Calculated properties

| compound | functional | Gibbs free energy of grain boundary segregation [eV] | GB segregation energy at the energetically preferred site [eV] | solute misfit volume [Å³] |
|---|---|---|---|---|
| Cu alloyed with Hg (T = 800 K) | DFT (r2SCAN) | -0.498 | -0.887 | 9.76 |
| Cu alloyed with Fe (T = 600 K) | DFT (r2SCAN) | -0.144 | -0.138 | 1.30 |
| Cu alloyed with Ba (T = 550 K) | DFT (r2SCAN) | -2.27 | -2.83 | 25.4 |
| F in Cu at 550 K | DFT (r2SCAN) | -0.953 | -1.23 | 0.606 |
| Cu alloyed with Sr (T = 600 K) | DFT (r2SCAN) | -1.96 | -2.33 | 20.6 |
| Cu alloyed with Cl (T = 550 K) | DFT (r2SCAN) | -1.09 | -1.34 | 8.57 |
| Cu alloyed with Ti (T = 650 K) | DFT (r2SCAN) | -0.418 | -0.527 | 5.16 |
| Cu alloyed with Br (T = 600 K) | DFT (r2SCAN) | -1.12 | -1.35 | 11.8 |
| Cu alloyed with La (T = 900 K) | DFT (r2SCAN) | -1.85 | -2.42 | 22.4 |
| Cu alloyed with As (T = 550 K) | DFT (r2SCAN) | -0.622 | -0.862 | 5.12 |
| Cu alloyed with Pd (T = 550 K) | DFT (r2SCAN) | -0.191 | -0.374 | 4.03 |